Computed values

Q: What does PBEsol on HSE06 geometries give for S on N's site in wurtzite AlN in P63mc (charge 0, spin 1/2, about Cs symmetry, nucleus: Al with 3 N at 1.88 to 1.89 Å and 1 S at 2.31 Å, with the most spin)?
A: The quadrupole coupling constant C_Q(²⁷Al) is 7.14 MHz and the site spin magnetisation (Voronoi-cell integration) is 0.223 electrons.